Calculated properties

Formula, Case, Functional, Remark, Mean strontium–ligand distance [Å], Shortest nearest-neighbour bond length at Sr sites [Å], Effective coordination number of Sr, Largest deviation of Sr from its ideal lattice site [Å], Mean titanium–ligand distance [Å], Shortest nearest-neighbour bond length at Ti sites [Å]
perovskite SrTiO3 with 1 In for Ti and 1 Nb for Ti in 8 formula units, "lowest arrangement found, stress-free, space group P1", r2SCAN+rVV10, not checked against measurements, 2.721, 2.488, 10.5, 0.16, 1.949, 1.847